K2TeS2 (Cmc2_1, orthorhombic) by r²SCAN => crystallographic density D_x 3.02 g/cm³, decomposition energy ΔE_d (compound minus competing phases) -12 meV/atom, E_coh 2.95 eV atom⁻¹
Mg3Ge (Fm-3m, cubic) by r²SCAN => crystallographic density D_x 2.92 g/cm³, decomposition energy ΔE_d (compound minus competing phases) 300 meV/atom, E_coh 2.22 eV atom⁻¹, DOS at the Fermi level 0.36 per eV per atom
Nb2O3BrCl3 (Pna2_1, orthorhombic) by r²SCAN => crystallographic density D_x 3.13 g/cm³, decomposition energy ΔE_d (compound minus competing phases) 7 meV/atom, E_coh 5.07 eV atom⁻¹
arsenopyrite-type RuSbTe by r²SCAN => crystallographic density D_x 8.64 g/cm³, E_coh 4.08 eV atom⁻¹ [experiment: density 8.87 g/cm³ (arsenopyrite type, 298 K, X-ray density)]